{"formula": "SrAl2As2 (strontium aluminum arsenide)", "sg": "P63/mmc", "xc": "r2SCAN meta-GGA", "electron mass (in the ab plane) [m_e]": 0.24, "electron mass (along c) [m_e]": 1.8}